r²SCAN run on Zn2AlO2N [Cmc21] finished: F_vib(50 K) = 73 meV atom⁻¹, F_vib(100 K) = 71 meV atom⁻¹, F_vib(200 K) = 63 meV atom⁻¹, F_vib(298 K) = 48 meV atom⁻¹, F_vib(600 K) = -33 meV atom⁻¹, F_vib(1000 K) = -194 meV atom⁻¹
r²SCAN run on SrAu2 [Imma] finished: F_vib(50 K) = 13 meV atom⁻¹, F_vib(100 K) = 3 meV atom⁻¹, F_vib(200 K) = -32 meV atom⁻¹, F_vib(298 K) = -80 meV atom⁻¹, F_vib(600 K) = -270 meV atom⁻¹, F_vib(1000 K) = -582 meV atom⁻¹
r²SCAN run on In2SnO5 [Cmcm] finished: F_vib(50 K) = 63 meV atom⁻¹, F_vib(100 K) = 62 meV atom⁻¹, F_vib(200 K) = 52 meV atom⁻¹, F_vib(298 K) = 34 meV atom⁻¹, F_vib(600 K) = -57 meV atom⁻¹, F_vib(1000 K) = -233 meV atom⁻¹
r²SCAN run on Rb3AuGe4 [Pmmn] finished: F_vib(50 K) = 17 meV atom⁻¹, F_vib(100 K) = 8 meV atom⁻¹, F_vib(200 K) = -25 meV atom⁻¹, F_vib(298 K) = -69 meV atom⁻¹, F_vib(600 K) = -249 meV atom⁻¹, F_vib(1000 K) = -548 meV atom⁻¹
r²SCAN run on Ba3MgPt2O9 [P6_3/mmc] finished: F_vib(50 K) = 55 meV atom⁻¹, F_vib(100 K) = 52 meV atom⁻¹, F_vib(200 K) = 39 meV atom⁻¹, F_vib(298 K) = 18 meV atom⁻¹, F_vib(600 K) = -86 meV atom⁻¹, F_vib(1000 K) = -280 meV atom⁻¹
r²SCAN run on Ba3B6O11(OH)2 [Pc] finished: F_vib(50 K) = 123 meV atom⁻¹, F_vib(100 K) = 121 meV atom⁻¹, F_vib(200 K) = 114 meV atom⁻¹, F_vib(298 K) = 101 meV atom⁻¹, F_vib(600 K) = 36 meV atom⁻¹, F_vib(1000 K) = -98 meV atom⁻¹
r²SCAN run on half-Heusler DyPdBi finished: F_vib(50 K) = 19 meV atom⁻¹, F_vib(100 K) = 12 meV atom⁻¹, F_vib(200 K) = -16 meV atom⁻¹, F_vib(298 K) = -55 meV atom⁻¹, F_vib(600 K) = -221 meV atom⁻¹, F_vib(1000 K) = -501 meV atom⁻¹
r2SCAN+U run on Ba2LaWO6 [C2/m] finished: F_vib(50 K) = 48 meV atom⁻¹, F_vib(100 K) = 45 meV atom⁻¹, F_vib(200 K) = 29 meV atom⁻¹, F_vib(298 K) = 4 meV atom⁻¹, F_vib(600 K) = -111 meV atom⁻¹, F_vib(1000 K) = -321 meV atom⁻¹
r²SCAN run on Lu3AlO6 [R-3] finished: F_vib(50 K) = 65 meV atom⁻¹, F_vib(100 K) = 64 meV atom⁻¹, F_vib(200 K) = 55 meV atom⁻¹, F_vib(298 K) = 39 meV atom⁻¹, F_vib(600 K) = -47 meV atom⁻¹, F_vib(1000 K) = -217 meV atom⁻¹
r2SCAN+rVV10 run on Ba2HI2F [P-4m2] finished: F_vib(50 K) = 39 meV atom⁻¹, F_vib(100 K) = 33 meV atom⁻¹, F_vib(200 K) = 8 meV atom⁻¹, F_vib(298 K) = -27 meV atom⁻¹, F_vib(600 K) = -174 meV atom⁻¹, F_vib(1000 K) = -426 meV atom⁻¹
r2SCAN+U run on kanonaite (MnAlSiO5) finished: F_vib(50 K) = 91 meV atom⁻¹, F_vib(100 K) = 90 meV atom⁻¹, F_vib(200 K) = 85 meV atom⁻¹, F_vib(298 K) = 75 meV atom⁻¹, F_vib(600 K) = 10 meV atom⁻¹, F_vib(1000 K) = -127 meV atom⁻¹
r²SCAN run on ullmannite-type IrSbS finished: F_vib(50 K) = 39 meV atom⁻¹, F_vib(100 K) = 37 meV atom⁻¹, F_vib(200 K) = 22 meV atom⁻¹, F_vib(298 K) = -2 meV atom⁻¹, F_vib(600 K) = -119 meV atom⁻¹, F_vib(1000 K) = -332 meV atom⁻¹